{"compound": "PtS2", "space_group": "P-3m1", "system": "sheet, 3 layers", "method": "PBE+D3(BJ)", "CBM depth below vacuum [eV]": 4.81}